| Crystal | Symmetry | Theory | Remark | Result |
|---|---|---|---|---|
| La16Bi15ScO48 | R3 | B3LYP | with spin-orbit coupling | energy above competing phases 110 meV/atom |
| NbRuB | Pmma | r²SCAN+rVV10 | - | formation energy -0.6 eV per atom |
| BaGeTeO6 | P312 | r2SCAN | without LO-TO splitting | highest zone-center phonon 712 cm⁻¹ |
| Ti4NiC2 | Cmcm | r2SCAN | - | calculated band gap 0.0 eV |
| Be2Sn2As3P | C2 | r²SCANh | - | formation energy -0.3 eV per atom |
| Sr2Rh2Cu | Immm | r2SCAN | - | largest atomic moment 0.48 μB; magnetisation 0.00 T; size of the spin polarisation at Fermi level 0.00 %; lead of parallel spins over the best other order -7 meV per magnetic atom |
| Cu2CdSiS4 | Pc | r²SCAN+rVV10 | - | bulk modulus 82 GPa |
| Sr3ZnSn2 | Pnma | r2SCAN | - | magnetic moment 0.0 μB per atom |
| MnFeSiO5 | Pnnm | r²SCAN+U | - | shear modulus 59 GPa; Young's modulus 151 GPa |
| YBi7In8O24 | P1 | r²SCANh | - | formation energy -1.7 eV per atom |
| Ag4Hg3Sn2Se9 | P1 | r²SCAN+rVV10 | - | bulk modulus 35 GPa |
| Nb3C2 | Fddd | r2SCAN | - | density 7.66 g/cm³; energy above competing phases 21 meV/atom; cohesive energy 7.54 eV/atom; states at Fermi level 0.54 per eV per atom |